Simulation summary

At the r2SCAN+rVV10 level, Fe2Al2O8H3 (Pm) shows a volume of 8.3 Å³/atom.